Simulation summary

With r2SCAN meta-GGA, we obtain for a Sb substitutional on Hf (Sb(Hf)) in HfVS4 [P-3m1] (1 of 6 replaced) a mean density of states in a window of roughly ±0.4 eV centred on E_F of 0.424 states/eV per atom, a spin polarization around the Fermi energy of 77.39 %, a net magnetic moment of the simulation cell (spin only) of 6.12 Bohr magnetons and a maximum atom-resolved spin moment of 1.310 Bohr magnetons.
Calculations on a neutral Sc-on-In antisite (Sc(In)) in Sc4In2AlN7 [C2/m] (42-atom supercell) with GW (G0W0 from r2SCAN) yield a calculated largest spacing between adjacent energy levels near the Fermi level of 1.974 eV and a calculated gap between the highest occupied and lowest unoccupied levels of 1.974 eV.